Calculated properties

crystal & system & theory & remark & vertical level above valence band of amorphous Al2O3 (charge +1 to 0) [eV] & relaxation energy after the vertical transition (charge +1 to 0) [eV] & vertical level above valence band of amorphous Al2O3 (charge 0 to +1) [eV] & relaxation energy after the vertical transition (charge 0 to +1) [eV] & mass-weighted displacement ΔQ between the charge states (+1/0) [amu^½ Å] \\
\hline
oxygen vacancy near the a-Al2O3/a-SiO2 interface & 2-coordinated site (all Si) in amorphous SiO2, 5.9 Å away from interface 1 & HSE & one site in one model; not converged with the cell's size; this method missed its lab check & 5.24 & 2.79 & 0.09 & 2.36 & 10.9 \\